Computed values

* GeBi2Sb2Se7 [P-3m1]: DFT (LDA) atomic volume 25.5 A^3/atom
* BaAuZn$_2$Ga [I4mm, No. 107]: DFT (LDA) computed bandgap energy 0.00 eV
* Sc$_3$BiN$_2$ [P6$_3$/mmc, No. 194]: PET-OMat-S (machine-learned potential) bulk modulus 117 GPa
* HfSn$_2$S$_2$Se$_4$ [Cm, No. 8]: HSE06+D3 unit cell dimension a 14.34 Å, cell length b 3.735 Å, lattice parameter c 8.959 Å, density ρ 5.744 g cm⁻³, avg. NN distance r$_{NN}$ 2.617 Å, lattice parameter β (conventional cell) 106.4 degrees
* Ca$_2$PI [P3m1, No. 156]: GW (G0W0 from PBE) computed bandgap energy 3.37 eV
* beryllium diphosphide [P2$_1$/c, No. 14]: DFT-HSE06 computed smallest valence-to-conduction band gap at the same k-point 1.807 eV
* Sr2FeIr4Ge3 [P-4m2]: DFT-r2SCAN total magnetic moment per atom 0.37 μB per atom
* Co$_4$Ag$_3$ [R$\bar{3}$m, No. 166], on the lattice of Co4Cu3: PBEsol+DMFT computed bandgap energy 0.00 eV